Simulation summary

| Compound | Space group | Case | Method | Remark | Result | measured |
|---|---|---|---|---|---|---|
| AlB<sub>7</sub>N<sub>8</sub> | P-6m2 | - | vdW-DF2 | doubtful: it includes the strain energy of another functional's geometry | formation energy -1.12 eV per atom | - |
| niobium zirconium carbide (Nb<sub>2</sub>ZrC<sub>3</sub>) | P-3m1 | - | DFT (PBE) | - | formation energy -0.75 eV per atom | - |
| calcium nickel vanadium oxide (CaNiVO<sub>4</sub>) | Pmmn | - | PBE+U | - | magnetic moment 0.43 μB per atom | - |
| rock-salt lanthanum monoarsenide | - | -1.2% biaxial strain parallel to (001) | DFT (PBE) | doubtful | density of states within about 0.2 eV of the Fermi level 0.098 states/eV per atom | - |
| SnPt3S2Se6 | - | sheet, -0.8% uniaxial strain along a shortest lattice vector | DFT (PBE) | - | electron affinity 4.52 eV | - |
| CrMoO6 | - | sheet | DFT (PBEsol) | doubtful | electron affinity 7.43 eV | - |
| LiAsCr<sub>4</sub>O<sub>8</sub> | I-4m2 | - | vdW-DF | - | theoretical smallest direct gap 1.146 eV | - |
| tantalum tungsten selenide (TaWSe<sub>4</sub>) | P-6m2 | uniaxial [11-20] strain of +1% | PBE+D3(BJ) | - | lattice constant c 12.68 Å; density 9.088 g/cm³; mean distance to the nearest neighbour 2.562 Å; shortest distance from Se to its first shell of neighbours 2.546 Å; longest distance from Se to its first shell of neighbours 2.586 Å; mean transverse strain -0.183 % | unstrained W0.50Ta0.50Se2 (alloy, CdCl2 type, R-3m): density = 8.999 g/cm³ (powder, X-ray density) |
| WHfSe4 | - | sheet | DFT (PBE) | - | mean distance to the nearest neighbour 2.592 Å; height between the outermost atoms 3.469 Å; lattice constant a 3.462 Å; lattice constant b 6.100 Å; mean distance from the Hf site to its 6 nearest neighbours 2.675 Å | - |
| ordered Sn<sub>0.5</sub>Ge<sub>0.25</sub>Si<sub>0.25</sub> | P3m1 | - | PET-OMAD-S (machine-learned potential) | - | elastic constant C44 23.88 GPa; Poisson's ratio (Hill average) 0.284; Vickers hardness (empirical estimate) 4.026 GPa; longitudinal speed of sound in a polycrystal 4.171 km/s; transverse speed of sound in a polycrystal 2.292 km/s; elastic Debye temperature 251.5 K | - |
| Sr2NdIn | Fm-3m | - | r2SCAN meta-GGA | - | density of states within about 0.2 eV of the Fermi level 3.883 states/eV per atom; mean Fermi velocity 0.457 10⁵ m/s; spin polarisation near the Fermi level 98.51 %; largest spin moment on one atom 3.472 μB | - |
| sodium yttrium gold chloride (Na<sub>2</sub>YAuCl<sub>6</sub>) | Fm-3m | pressurized to 4 GPa | GLLB-SC | - | electron effective mass 0.49 electron masses | - |
| IrCo2Ni | P3m1 | +1% uniaxial strain along [1-100], other dimensions held | DFT (PBE) | - | density of states within about 0.2 eV of the Fermi level 1.318 states/eV per atom; spin polarisation near the Fermi level -25.79 %; largest spin moment on one atom 1.750 μB; energy relative to the unstrained cell 1.405 meV/atom; uniaxial stress, positive in tension 3.879 GPa | - |
| Si<sub>7</sub>C | P-43m | - | GFN1-xTB (tight binding) | - | volume 18.9 Å³ per atom | - |
| Hf<sub>4</sub>Mo<sub>2</sub>BN | P-3m1 | - | MACE-MPA-0 (machine-learned potential) | - | formation energy -0.38 eV per atom | - |
| NaCl-type gadolinium monobismuthide | - | biaxially strained by +1.6% in the (111) plane, cell otherwise fixed | DFT-LDA | - | magnetic moment 3.52 μB per atom | - |
| intermetallic AgPt<sub>3</sub>Au<sub>2</sub> | C2 | -0.8% biaxial strain parallel to (001) | r2SCAN meta-GGA | - | longest distance from Ag to its first shell of neighbours 2.909 Å; strain normal to the (001) plane 0.904 % | - |
| cadmium silicide (Cd<sub>7</sub>Si) | P4/mmm | - | DFT (PBE) | doubtful | density of states within about 0.2 eV of the Fermi level 0.407 states/eV per atom | - |
| Li3Ge | Fm-3m | - | r2SCAN meta-GGA | - | lowest optical phonon at the zone centre (negative if imaginary) 218.8 cm⁻¹ | - |
| ordered SnS<sub>1.25</sub>Se<sub>0.75</sub> | Cm | ε = +3% along [010], all other strain components zero | PBE+D3(BJ) | - | mean distance to the nearest neighbour 2.615 Å; shortest distance from Sn to its first shell of neighbours 2.579 Å; longest distance from Sn to its first shell of neighbours 2.732 Å | - |
| wurtzite aluminum monophosphide | P6<sub>3</sub>mc | uniaxial [1-100] strain of +2% | r2SCAN meta-GGA | - | volume 20.8 Å³ per atom | - |
| BaGeCO | R3m | - | DFT (PBE) | - | density of states within about 0.2 eV of the Fermi level 1.261 states/eV per atom; mean Fermi velocity 1.495 10⁵ m/s | - |
| diplatinum silicide | I4/mmm | -1% biaxial strain parallel to (001) | PET-OMAD-S (machine-learned potential) | doubtful | energy relative to the unstrained cell 0.703 meV/atom; mean in-plane stress, positive in tension -0.430 GPa | - |
| MoS2 | - | sheet, +2.4% biaxial strain in its plane | GLLB-SC | - | electron effective mass 0.37 electron masses | - |
| ordered Sn<sub>0.625</sub>Si<sub>0.375</sub> | P3m1 | pressurized to 2 GPa | DFT (PBE) | - | volume 28.7 Å³ per atom | - |
| tin phosphide (Sn<sub>2</sub>P) | I4<sub>1</sub>/amd | - | DFT (PBEsol) | - | density 6.502 g/cm³; mean distance to the nearest neighbour 2.755 Å; lattice constant a 5.490 Å; lattice constant c 9.097 Å; mean distance from the P site to its 6 nearest neighbours 2.776 Å | - |
| ordered GaP<sub>0.25</sub>As<sub>0.75</sub> | Amm2 | -1.5% biaxial strain parallel to (001) | PET-OMat-S (machine-learned potential) | - | volume 22.7 Å³ per atom | - |
| In3GaSe4 | Pm | -2.4% uniaxial strain along [100] | PBE+D3(BJ) | - | theoretical smallest direct gap 0.467 eV | - |
| ordered Mg<sub>0.75</sub>Hg<sub>0.25</sub>O | Cmmm | biaxially strained by -2.25% in the (100) plane, cell otherwise fixed | revPBE | - | theoretical band gap 0.92 eV | - |
| TaRu2 | Fd-3m | - | DFT (PBE) | - | density of states within about 0.2 eV of the Fermi level 1.239 states/eV per atom | - |
| TaWCo3Cu | R3m | - | DFT (PBE) | - | theoretical band gap 0.00 eV | - |
| intermetallic RhCoAl<sub>2</sub> | P4/mmm | - | MACE-MPA-0 (machine-learned potential) | - | bulk modulus 196 GPa | - |